Calculated properties

According to r²SCAN, Ba9Pt2Au4 (P-3c1) has a DOS at EF of 0.60 per eV per atom.

According to r²SCAN+U shifted to the HSE06 gap, NaTiO2 (C2/m) has a calculated absorption onset relative to the band gap of 0.17 eV, a direct absorption onset at α = 10 μm⁻¹ of 2.72 eV, a direct-transition absorption coefficient α(589 nm) of 0.00 per μm and an ideal solar conversion efficiency of a 0.5 micron thick PV cell without phonon-assisted absorption of 12.5 %.

At the r²SCAN with spin–orbit coupling level, KAcSnO4 (I4mm) shows a valence-band spin-splitting energy of 150 meV, a magnitude of the conduction-band spin splitting of 2 meV and a conduction-band spin-splitting coefficient α of 0.14 eV Å.

At the r²SCAN+rVV10 shifted to the HSE06 gap level, Ba3As2P (P-62m) shows a no(589 nm) of 2.85 and a refractive index along the c axis at 589 nm of 3.39.

At the r²SCAN level, CrCo2ZnN (P4/mmm) shows a dip position in the reflection spectrum of 410 nm and a reflectance at the local minimum of the reflection spectrum of 38 %.

According to r²SCAN, Ba3CuSb2O9 (Cmc21) has an elastic modulus c44 of 58.7 GPa, an elastic modulus c55 of 38.2 GPa and an elastic modulus c66 of 68.8 GPa.

According to r²SCAN, Sr2GaSi3 (Fmmm) has an imaginary dielectric function ε2 (interband only) at 3 eV of 14 and an imaginary dielectric function ε2 (interband only) at 5 eV of 8.1.

According to r²SCAN, La8CuGe5 (I-4) has a principal EFG component Vzz at the Cu site of -7.52 ×10²¹ V/m², an EFG asymmetry parameter η at the Cu site of 0.00, a magnitude of CQ(Cu) of 40.0 MHz and a position of the highest-frequency peak in the copper NQR spectrum of 20.0 MHz.

At the r²SCAN level, Pd5HgAs (P4/mmm) shows a partial DOS of Pd 4d states at EF per eV and Pd atom of 0.25, a partial DOS of Hg 5d states at EF per eV and Hg atom of 0.048, a partial DOS of As 4s states at EF per eV and As atom of 0.048 and a partial DOS of As 4p states at EF per eV and As atom of 0.46.

At the r²SCAN level, ScRh2Ga3 (Cmcm) shows a CIELAB lightness L* of 77, an a* of 2, a b* value of 8 and a CIELAB chroma C* of 8.

At the r²SCAN level, Ti3RhIr2Ga3 (P-62m) shows a first-neighbor distance r(Rh–Ga) of 2.55 angstrom, a first-neighbor distance r(Ir–Ga) of 2.59 angstrom and a first-neighbor distance r(Ti–Ir) of 2.70 angstrom.

At the r²SCAN+rVV10 level, FeTa4Te4 (Pbam) shows a number of electrons in occupied 3d states per Fe atom of 6.8, a centroid of the occupied Fe 3d PDOS (EF = 0) of -2.50 eV, a number of electrons in occupied 5d states per Ta atom of 4.0, a centroid of the occupied Ta 5d PDOS (EF = 0) of -2.63 eV, a number of electrons in occupied 5s states per Te atom of 1.8 and a centroid of the occupied Te 5s PDOS (EF = 0) of -11.44 eV.

At the r²SCAN level, Pt6Al2B (Fm-3m) shows an imaginary dielectric function ε2 (interband only) at 0.5 eV of 12, an imaginary dielectric function ε2 (interband only) at 0.75 eV of 5.1, an imaginary dielectric function ε2 (interband only) at 1 eV of 8.1, an imaginary dielectric function ε2 (interband only) at 1.25 eV of 22, an imaginary dielectric function ε2 (interband only) at 1.5 eV of 36 and an imaginary dielectric function ε2 (interband only) at 2 eV of 40.

According to r²SCAN+U+rVV10, GaVI4 (P2/m) has a magnetic moment of 0.00 μ_B/atom.

According to r²SCAN, Y3Mg3PtGa2 (P-62m) has an imaginary dielectric function ε2 (interband only) at 0.5 eV of 54, an imaginary dielectric function ε2 (interband only) at 0.75 eV of 40, an imaginary dielectric function ε2 (interband only) at 1 eV of 26, an imaginary dielectric function ε2 (interband only) at 1.25 eV of 21, an imaginary dielectric function ε2 (interband only) at 1.5 eV of 19 and an imaginary dielectric function ε2 (interband only) at 2 eV of 23.

At the r²SCAN level, La8AgGa2 (C2/m) shows a DOS at EF of 0.88 per eV per atom.